DFT results

According to RPBE, H diffusion along the (10-11)[1-210] symmetric tilt grain boundary in hcp Ti (remark: the same calculation in r2SCAN missed its lab check) has a segregation energy from its most stable site in bulk Ti (negative if bound) of -0.09 eV.